When the initial uptake of bis(acetylacetonato)dioxomolybdenum with no inhibitor on bare Ru(0001) versus amorphous Si<sub>3</sub>N<sub>4</sub> with 4.3 NH<sub>2</sub> and 4.3 NH per nm² (precursor pressure of 10 Pa) is calculated with transition-state theory on rev-vdW-DF2//r2SCAN+rVV10 (no better than guessing on published processes) (remark: this method missed its lab check on sticking probabilities; first steps on ideal surfaces, not a film's selectivity; one patch of a glass that a learned potential made; the slab has a lower form; this approach missed its lab check on selectivity; uptake on Ru(0001) may be too high; uptake on Si3N4 may be too low), the log10 of the ratio of the uptake rate on Ru(0001) to that on Si<sub>3</sub>N<sub>4</sub> at 150 °C is 3.0, the log10 of the ratio of the uptake rate on Ru(0001) to that on Si<sub>3</sub>N<sub>4</sub> at 250 °C is 3.8 and the log10 of the ratio of the uptake rate on Ru(0001) to that on Si<sub>3</sub>N<sub>4</sub> at 350 °C is 4.2.